When tetragonal CsMnO4Sb in #129 is calculated with r²SCAN+U, the net magnetization is 0.0 μB per atom. We ran PBE on rock-salt FRb and found that its net magnetization is 0.0 μB per atom. When hexagonal BGe2Ir3Mn3 in #174 is calculated with r2SCAN, the net magnetization is 0.0 μB per atom. We ran r²SCAN+U on monoclinic BaNiO2 in #11 and found that its net magnetization is 0.5 μB per atom. When FeVO4 in P-421m is calculated with PBE+U, the net magnetization is 0.0 μB per atom. We ran r²SCANh on orthorhombic Hf2KNaO5 in #63 and found that its net magnetization is 0.0 μB per atom. When A15 Nb3Si is calculated with PBE, the net magnetization is 0.0 μB per atom. When CsV(SO4)2 in P-3 is calculated with r²SCAN+U (remark: the magnetic order is undecided), the net magnetization is 0.2 μB per atom.